According to rSCAN, OsIn3 in P42/mnm has a median photon energy of the optical transitions of 3.106 eV.
At the evGW0@r²SCAN level, rhombohedral Sr3Ta2O8 in No. 166 shows a median photon energy of the optical transitions of 10.77 eV.
According to HSE06, triclinic Cs2H2SSe in No. 2 has a median photon energy of the optical transitions of 8.879 eV.
According to revM06, CuAlBr4 in C2 has a median photon energy of the optical transitions of 11.60 eV.